Calculated properties

Q: What does DFT-r2SCAN give for CaPbSn2Te3S (C2/m)?
A: The formation enthalpy is -0.71 eV atom⁻¹.

Task: estimate the DFT-r2SCAN result for Hf substituting for Ta in TaV2Si6 (C222) (1 in 4).
Answer: a 4.666 angstrom, lattice constant b 8.005 angstrom, unit-cell parameter c 6.420 angstrom, mean dopant–neighbour distance over the 10 closest atoms 2.666 angstrom and change in average atomic volume 0.880 %

Q: What does DFT-PBEsol give for a neutral Vac_Co center in W3CoB3 (Cmcm) (42 atoms per supercell, pure elements as reference)?
A: The defect formation enthalpy ΔHf is 1.86 eV.

Q: What does DFT-r2SCAN give for Ca2IrPdZn (Imm2)?
A: The formation enthalpy is -0.60 eV atom⁻¹.

Q: What does DFT (LDA) give for the (11-20) surface plane of Zr2Se (P6_3/mmc) (6.9 Å thin film)?
A: The workfunction is 3.44 eV.

Task: estimate the DFT-r2SCAN result for a Cu_Ag center (4-fold site) in Ba2PdAg3Sb4 (P-4m2) (substituted fraction x = 1/12).
Answer: substitution energy E_sub 0.03 eV

Q: What does DFT-r2SCAN give for a neutral P_Al center (site 1 of 4) in Al7PSb6 (I-4m2) (28 atoms per supercell, pure elements as reference)?
A: The defect formation enthalpy ΔHf is 2.18 eV.

Task: estimate the DFT-r2SCAN result for a neutral La interstitial in CsLaPbF6 (P3) (27-atom cell) (remark: doubtful).
Answer: net spin magnetic moment per cell 0.333 μ_B and largest on-site spin moment 0.061 μ_B

Task: estimate the r2SCAN+rVV10 result for the (110) surface plane of Nb8In (I4/mmm) (6.9 Å thin film).
Answer: workfunction 4.64 eV

Task: estimate the DFT-PBEsol result for the (10-10) surface plane of FeCo3Ni8 (P-31m) (11.0 Å thin film).
Answer: density of states within about 0.2 eV of the Fermi energy 1.246 states/eV per atom, spin polarization near the Fermi level -72.62 % and largest on-site spin moment 2.744 μ_B

Q: What does DFT-r2SCAN give for a neutral Vac_W center (site 2 of 2) in TiW2MoAl12 (Pmm2) (32-site supercell)?
A: The mean outward displacement of first-shell atoms from the defect site is -0.026 angstrom and the displacement d_max of the most displaced host atom is 0.150 angstrom.

Task: estimate the N12 result for Zn substituting for In (next to 1 In and 3 Te) in In2TeSe (P-6m2) (1 in 16) (remark: doubtful).
Answer: net spin magnetic moment per cell 0.450 μ_B and largest on-site spin moment 0.020 μ_B

Q: What does DFT-r2SCAN give for CaRuIrSi2 (I-4m2)?
A: The density of states within about 0.4 eV of the Fermi energy is 0.395 states/eV per atom.

Task: estimate the DFT-PBEsol result for an As_N center (site 6 of 7) in Hf2Ti2Cr3N7 (R3m) (4.76% As doping) (remark: doubtful).
Answer: a 3.079 angstrom, unit-cell parameter c 51.07 angstrom, mean dopant–neighbour distance over the 6 closest atoms 2.519 angstrom and change in average atomic volume 4.274 %

Q: What does DFT-r2SCAN give for LiTl2TiCl6 (P-3m1)?
A: The formation enthalpy is -1.69 eV atom⁻¹.

Task: estimate the DFT-r2SCAN result for Cl substituting for O in AgCd2GaO4 (I-42m) (1 in 16).
Answer: density of states within about 0.4 eV of the Fermi energy 0.050 states/eV per atom

Q: What does DFT-PBEsol give for Ba2TeSe (P4/mmm)?
A: The calculated VBM–CBM gap is 0.75 eV.

Q: What does DFT-HSE06 give for the (11-20) surface plane of MgYPt4Al2 (R-3m) (10.7 Å thin film)?
A: The workfunction is 4.34 eV.

Q: What does DFT-HSE06 give for the (110) surface of BaGeAs2 (I-42d) (7.9 Å film)?
A: The surface energy is 0.40 J m⁻².

Q: What does DFT-r2SCAN give for the (100) surface of SrAu2Al2 (I4/mmm) (4.3 Å film)?
A: The workfunction is 3.58 eV.

Task: estimate the rMS-RPBEl result for a Sb_Se center (site 3 of 4) in TiMo3Se8 (Pmm2) (substituted fraction x = 1/16).
Answer: density of states within about 0.4 eV of the Fermi energy 0.511 states/eV per atom

Task: estimate the MACE-MPA-0 (machine-learned potential) result for the (10-10) surface of Pd3In (P63/mmc) (9.8 Å film).
Answer: surface energy 1.15 J m⁻²

Task: estimate the WC result for the (010) surface plane of CsVCl6 (C2/m) (10.3 Å thin film).
Answer: E_vac − E_VBM 6.87 eV

Task: estimate the DFT-HSE06 result for P substituting for S (6-fold site) in RbKAu2S2 (Amm2) (1 in 8).
Answer: substitution energy E_sub 1.70 eV

Q: What does DFT-HSE06 give for a neutral La vacancy (15-fold site) in La2AlSi (Pmc21) (32-atom cell, from the pure elements) (remark: doubtful: it includes the strain energy of another functional's geometry)?
A: The defect formation enthalpy ΔHf is 3.15 eV.

Task: estimate the DFT-PBEsol result for a (110) film of Ti2WRh (about 9 Å thick, with Hf for the outermost Ti).
Answer: density of states within about 0.2 eV of the Fermi energy 0.972 states/eV per atom

Q: What does HSE03 give for the (11-20) surface of SrRhO6At (P312) (5.4 Å film)?
A: The calculated direct band gap is 2.163 eV.

Task: estimate the r2SCAN+D3(BJ) result for a P_O center (site 2 of 3) in LaBiAl2O6 (Imm2) (2.78% P doping).
Answer: net spin magnetic moment per cell 1 μ_B and largest on-site spin moment 0.258 μ_B

Task: estimate the TPSS result for a Bi_Sb center in Pd2InSb (P-6m2) (substituted fraction x = 1/8).
Answer: density of states within about 0.4 eV of the Fermi energy 0.484 states/eV per atom

Q: What does DFT-HSE06 give for a neutral Vac_Ni center in Ni3Sb (Pm-3n) (32-site supercell) (remark: doubtful: the average over energy may be far from the value at the Fermi level itself, and can even change the other way)?
A: The density of states within about 0.4 eV of the Fermi energy is 0.570 states/eV per atom.

Task: estimate the PBEsol+DMFT result for MnCuPt8Pd6 (Cmmm).
Answer: largest long-lived d-shell local moment in the paramagnetic state 3.752 μ_B and largest instantaneous d-shell magnetic moment 3.868 μ_B

Q: What does DFT (LDA) give for the (11-20) surface plane of SrAuAg2 (R3m) (7.0 Å thin film) (remark: doubtful)?
A: The workfunction is 3.78 eV.